## (100)-oriented tetragonal Bi4Ni surface (P4/nbm, No. 125), 9.7 Å thick film
r2SCAN results
average DOS within approximately ±0.2 eV of the Fermi level: 0.503 states/eV per atom